First-principles data

Task: estimate the PBEsol ΔSCF on r²SCAN+rVV10 geometries result for a C atom (in C7H12HfNO; bonded to H, 2 C and Hf; one of 5 alike) of the adsorbed product of the step O-Hf(C5H5)(NMe2)2* + H2O → O-Hf(C5H5)(NMe2)(OH)* + HNMe2 (earlier: HfCp(NMe2)3 binds at O-H and loses NMe2 as HNMe2) on amorphous HfO2 with 6.7 OH per nm² (coverage 0.84 per nm²) (remark: its lab check passed, but had no case like this; one small patch, and a learned potential made the glass; the product may have lower forms).
Answer: binding energy Eb of the carbon 1s level with respect to the vacuum level of the surface without adsorbates (calibrated to one measured line) 289.30 eV

Task: estimate the PBEsol ΔSCF on r²SCAN+rVV10 geometries result for a C atom (in a molecule with no bond to the surface; bonded to 2 H and 2 C) of intact adsorbed Si(nPr)(OMe)3 on hydroxylated α-cristobalite SiO2(101) (single silanols, 4.9 OH/nm²) (adsorbed at an areal density of 0.61/nm²) (remark: its lab check passed, but had no case like this).
Answer: binding energy Eb of the carbon 1s level with respect to the vacuum level of the surface without adsorbates (calibrated to one measured line) 291.23 eV

Task: estimate the PBEsol ΔSCF on r²SCAN+rVV10 geometries result for a C atom (in CHO2; bonded to H and 2 O) of reacted HCOOH (split into CHO2 (on Zn) and H (on O)) on hydroxylated wurtzite-phase ZnO(10-10) carrying 3.0 terminal and 3.0 bridging OH with 3.0 co-adsorbed H2O per nm² (adsorbed at an areal density of 0.75/nm²) (remark: other products may be lower; less sure, as electrons probably drifted into a level that the hole pulls down).
Answer: binding energy Eb of the carbon 1s level with respect to the vacuum level of the surface without adsorbates (calibrated to one measured line) 292.91 eV

Task: estimate the HSE06 ΔSCF on r²SCAN+rVV10 geometries result for a C atom (bonded to 3 H and N; one of 4 alike) of intact adsorbed Hf(NEtMe)4 on bare AlN(10-10) (coverage 0.59 per nm²) (remark: its lab check passed, but had no case like this; partly dissociated, with a bond stretched by over 18%; at best metastable, as a reacted form is lower).
Answer: binding energy Eb of the carbon 1s level with respect to the vacuum level of the surface without adsorbates (calibrated to one measured line) 290.30 eV

Q: What does PBEsol ΔSCF on r²SCAN+rVV10 geometries give for a C atom (in C2H5N; bonded to 2 H and N, and to 2 Co of the surface) of the adsorbed product of the step NMe2* → MeN=CH2* + H* (earlier: NMe2 is adsorbed alone) on bare Co(0001) surface (adsorbed at an areal density of 1.19/nm²) (remark: its lab check passed, but had no case like this; the product may have lower forms)?
A: The C 1s binding energy (referenced to the Fermi level, calibrated to one measured line) is 284.99 eV.

Task: estimate the HSE06 ΔSCF on r²SCAN+rVV10 geometries result for a C atom (bonded to 3 H and C; one of 3 alike) of intact adsorbed AlEt3 on clean GaN(10-10) (adsorbed at an areal density of 1.01/nm²) (remark: its lab check passed, but had no case like this; at best metastable, as a reacted form is lower).
Answer: binding energy Eb of the carbon 1s level with respect to the vacuum level of the surface without adsorbates (calibrated to one measured line) 289.89 eV

Task: estimate the PBEsol ΔSCF on r²SCAN+rVV10 geometries result for a C atom (in C8H20N2Si; bonded to 3 H and C; one of 4 alike) of reacted SiH2(NEt2)2 (split into C8H20N2Si (on O and Ru) and 2 × H (on Ru)) on Ru(0001)-p(2×2)-O (θ = 1/4, hcp sites) (adsorbed at an areal density of 0.57/nm²) (remark: its lab check passed, but had no case like this; other products may be lower).
Answer: C 1s binding energy (referenced to the Fermi level, calibrated to one measured line) 284.77 eV

Task: estimate the PBEsol ΔSCF on r²SCAN+rVV10 geometries result for a C atom (bonded to 2 H, N and C; one of 4 alike) of intact adsorbed Hf(NEtMe)4 on bare Al(111) surface (adsorbed at an areal density of 0.69/nm²) (remark: its lab check passed, but had no case like this).
Answer: C 1s binding energy (referenced to the Fermi level, calibrated to one measured line) 286.03 eV

Task: estimate the r²SCAN ΔSCF on r²SCAN+rVV10 geometries result for a C atom (bonded to 3 H and C; one of 4 alike) of intact adsorbed Ti(OEt)4 on hydroxylated α-Al2O3(0001) surface with 15.3 bridging OH groups per nm² (adsorbed at an areal density of 0.73/nm²) (remark: its lab check passed, but had no case like this).
Answer: binding energy Eb of the carbon 1s level with respect to the vacuum level of the surface without adsorbates (calibrated to one measured line) 289.62 eV

Q: What does r²SCAN ΔSCF on r²SCAN+rVV10 geometries give for a C atom (bonded to H, O and 2 C) of intact adsorbed AlMe2(OiPr) on β-Si3N4(0001) slab with 6.0 F and 6.0 NH per nm² on its surface (adsorbed at an areal density of 0.67/nm²) (remark: its lab check passed, but had no case like this; at best metastable, as a reacted form is lower)?
A: The binding energy Eb of the carbon 1s level with respect to the vacuum level of the surface without adsorbates (calibrated to one measured line) is 291.02 eV.

Task: estimate the HSE06 ΔSCF on r²SCAN+rVV10 geometries result for a C atom (bonded to 3 H and C; one of 2 alike) of intact adsorbed acetylacetone (enol) on clean silicon (111) surface with its 2×2 adatom–rest-atom reconstruction (adsorbed at an areal density of 0.65/nm²) (remark: the real surface's full reconstruction is left out; at best metastable, as a reacted form is lower).
Answer: binding energy Eb of the carbon 1s level with respect to the vacuum level of the surface without adsorbates (calibrated to one measured line) 289.30 eV

Q: What does PBEsol ΔSCF on r²SCAN+rVV10 geometries give for a C atom (bonded to 2 C and S) of intact adsorbed PhSH on hydroxylated monoclinic ZrO2(-111), with 4.5 bridging OH per nm² (coverage 0.75 per nm²) (remark: its lab check passed, but had no case like this; at best metastable, as a reacted form is lower)?
A: The binding energy Eb of the carbon 1s level with respect to the vacuum level of the surface without adsorbates (calibrated to one measured line) is 290.55 eV.